Simulation summary

crystal; space group; theory; hole eff. mass (directional harmonic avg.) [m_0]; shear modulus (VRH average) [GPa]; Hill Young's modulus E_H [GPa]; maximum zone-centre phonon frequency ω_max of the modelled cell [cm^-1]; Poisson's ratio (Hill)
As4Te3SeCl4; P1, No. 1; rVV10; 0.466; 13.20; 34.28; 230.7; 0.299